DFT results

crystal  symmetry  case  method  remark  DFT-RPBE CO dissociation barrier starting from the gas-phase molecule [eV]  dissociation barrier of adsorbed CO (RPBE) [eV]  transition-state energy ETS for dissociative adsorption of CO with the RPBE functional [eV]  E_ads(dissociated CO, adjacent fragments, RPBE) [eV]
Fe7Pt  Im-3m  (110) surface  RPBE  on the Fe side of (110), next to Fe  0.04  1.57  0.04  -1.13